Simulation summary

According to r2SCAN, Al4Zn3AgLa2 in P-4m2 has an energy of formation of -0.5 eV/atom.

At the r2SCAN level, Hf6MnP2 in P-62m shows an energy of formation of -0.7 eV/atom.

According to r2SCAN, FeCrNbTa in F-43m has an energy of formation of 0.1 eV/atom.

At the r2SCAN level, Au3CuTi4 in P4mm shows an energy of formation of -0.4 eV/atom.

At the r2SCAN level, Pt5RhLa8 in I-4 shows an energy of formation of -1.1 eV/atom.

According to r2SCAN, In3CoTm8 in P6_3mc has an energy of formation of -0.4 eV/atom.

According to r2SCAN, PbTl8 in I4/mmm has an energy of formation of 0.0 eV/atom.

According to r2SCAN, Pt2Y3La2 in C2/m has an energy of formation of -0.8 eV/atom.